In experiments on SiC (F-43m), the smallest direct gap is 6.0 eV (cubic, 300 K). We ran WC on 3C-SiC (space group F-43m) and found that its theoretical direct band gap is 4.454 eV.
When CsRbLiRhBr6 (space group P3m1, no. 156) is calculated with PBEsol, the m_e* is 1.09 m_0.
We ran PBEsol on BiSbGeO5 (space group Cm, no. 8) (+1.6% uniaxial strain along [001]) and found that its E(ε) − E(0) is 1.179 meV atom⁻¹ and its σ (uniaxial, tension positive) is 1.644 GPa.
We ran HSE06 on MgSn5 (space group P-62m, no. 189) (remark: doubtful: it includes the strain energy of another functional's geometry) and found that its heat of formation is 0.11 eV atom⁻¹.
We ran PBEsol on Mn6InGaC2 (space group Fm-3m) and found that its net magnetic moment μ is 0.81 μ_B/atom.
We ran HSE06 on CaMg2Au2 (space group I4/mmm, no. 139) (remark: without LO-TO splitting) and found that its highest phonon wavenumber at q = 0 (without LO–TO splitting) is 292 cm^-1.
When ordered Zn0.5Cd0.5Se (space group Cmmm, no. 65) is calculated with WC, the maximum zone-centre phonon frequency ω_max of the modelled cell is 231.5 cm^-1 and the enthalpy of mixing ΔH_mix from the P42/mnm end members CdSe and ZnSe is 8.162 meV atom⁻¹.
We ran PBEsol on Si6GeCSn4 (space group C2) (+2.4% biaxial strain in the (001) plane) and found that its mean density of states in a window of roughly ±0.4 eV centred on E_F is 0.173 states/eV per atom, its E(ε) − E(0) is 9.088 meV atom⁻¹ and its mean in-plane stress (negative in compression) is 2.602 GPa.